DFT results

| Formula | Symmetry | Method | Remark | Fermi level at 300 K, below the conduction-band bottom [eV] |
|---|---|---|---|---|
| MgGeAs2 | I-42d | py-sc-fermi, on r2SCAN's energies with HSE06's band edges | or more | 0.76 |